Simulation summary

Cd2C3 (space group C2/m) was studied in r2SCAN, where its mean bond length at the Cd site for 6-fold coordination equals 2.522 Å.